First-principles data

r2SCAN ΔSCF on r2SCAN+rVV10 geometries predicts that an O atom (bonded to C; one of 3 alike) of intact adsorbed dicobalt hexacarbonyl tert-butylacetylene on hydroxylated monoclinic HfO2(-111), with 2.3 terminal OH and 2.3 bridging OH per nm² (coverage 0.76 per nm²) (remark: its lab check passed, but had no case like this) has an O 1s initial-state shift vs. the substrate line of 3.28 eV. r2SCAN ΔSCF on r2SCAN+rVV10 geometries predicts that an O atom (bonded to C; accepting 3 H bonds from O) of intact adsorbed hexafluoroacetylacetone (enol) on hydroxylated h-La₂O₃(0001) with 10.0 OH nm⁻² (areal coverage of 0.83 per square nanometer) (remark: its lab check passed, but had no case like this; one of several forms of this termination; the surface is metastable, as it has a lower form; the substrate's O line converged slowly; a bond of the surface opens) has an O 1s initial-state shift vs. the substrate line of 1.30 eV.